Calculated properties

Cu2In2SeS3 (C2)
functional: DFT-r2SCAN
density: 5.03 g/cm³
energy relative to competing phases: 3 meV per atom
cohesion energy: 3.61 eV atom⁻¹

GeO (P212121), (010) surface
functional: DFT-r2SCAN
E_surf: 0.26 J/m2